Within MACE-MPA-0 (machine-learned potential), ZrSiGe2O8 (P2/m) is found to have an energy of mixing from ZrGe3O8 and ZrSi3O8 in the P2/m structure of 6.556 meV/atom.